DFT results

We ran ωB97M-V/SMD//B3LYP-D4 on the aqueous Si(GeH3)3-GeH3 + NH2O⁻ reaction (Si–Ge cleavage, SiGe cluster model) (extra explicit waters: 3, etchant: 1 M, mechanism: associative) (remark: this method missed its lab check) and found that its electronic energy of the reactant complex relative to the separated reactants is -31.1 kJ/mol, its electronic energy of the first transition state relative to the separated reactants (Si-O forms) is -24.5 kJ/mol, its electronic energy of the first intermediate relative to the separated reactants (adduct) is -49.9 kJ/mol, its electronic energy of the second intermediate relative to the separated reactants (with the bond broken and a new group on the center) is -22.8 kJ/mol, its electronic energy of the third transition state relative to the separated reactants (H transfer) is 28.5 kJ/mol and its electronic energy of the product complex relative to the separated reactants is -93.2 kJ/mol.
We ran ωB97M-V/SMD//B3LYP-D4 on the wet-etch step in which aqueous F⁻ breaks the In-N bond of the InN cluster model In(OH)2(H2O)-NHIn(OH)2(H2O) (3 added explicit waters, c(etchant) = 1 mol/L, via initial addition of the new group to the metal) (remark: this method missed its lab check; includes the metal's uptake of water; the metal may hold too few waters; forms with a further bridge, which can be much lower, were left out) and found that its electronic energy of the reactant complex relative to the separated reactants is -108.9 kJ/mol, its electronic energy of the first transition state relative to the separated reactants (In-F forms) is -83.3 kJ/mol, its electronic energy of the second transition state relative to the separated reactants (In-N breaks) is -49.3 kJ/mol and its electronic energy of the product complex relative to the separated reactants is -110.4 kJ/mol.